First-principles data

formula	system	functional	remark	length of the shortest tungsten–hydrogen bond [angstrom]	maximum W–H bond length [angstrom]	shortest W-W bond distance [angstrom]	largest bonded W–W distance [angstrom]
uncovered (110) face of tungsten	surface W atom (bonded to 2 H and 10 W; level with the adsorbate-free surface's top heavy atom) beside reacted H2Se (split into Se (on W) and 2 × H (on W)), θ = 0.88 nm⁻²	r²SCAN+rVV10	other products may be lower	2.03	2.07	2.69	3.19